Computed values

## α-cristobalite SiO2(101) with 4.9 single silanols per nm², reaction O-GeCl3* + NH3 → O-GeCl2(NH2)* + HCl (co-reactant's ligand exchange; following O-H* + GeCl4 → O-GeCl3* + HCl; the grafted Ge is bonded to one O of the surface), 1.63 nm² cell
RPBE//r²SCAN+rVV10 results
remark: r2SCAN+rVV10 missed its lab check on barriers
activation energy E_a measured from the adsorbed state: 0.72 eV
energy of the activated complex with the isolated reactants taken as zero: 0.43 eV
transition-state energy relative to the adsorbed products: 0.29 eV
overall activation energy (maximum energy increase from any state to any later state, including desorption): 0.72 eV